Calculated properties

Within hybrid DFT (HSE06), an O vacancy with extra NH, near the a-Al₂O₃/a-InGa₃Zn₂O₈ interface (a-InGa₃Zn₂O₈ side of interface 1, d = 0.3 Å) (remark: one site in one model; the passivant doesn't stay bonded at the defect; this method missed its lab check) is found to have a transition level above valence band of amorphous InGa3Zn2O8 (+1/0) of 1.06 eV.
oxygen vacancy with incorporated nitrogen near the interface between amorphous HfO₂ and the amorphous InGa₃Zn₂O₈ beneath it (a-HfO₂ side of interface 1, d = 2.0 Å) was studied in hybrid DFT (HSE06) (remark: one site in one model; one charge is only metastable; includes a wider rearrangement of the stack; this method missed its lab check), where its transition level above valence band of amorphous InGa3Zn2O8 (+4/+3) equals 3.08 eV, its transition level above valence band of amorphous InGa3Zn2O8 (+3/+2) equals 3.36 eV and its transition level above valence band of amorphous InGa3Zn2O8 (+1/0) equals 3.21 eV.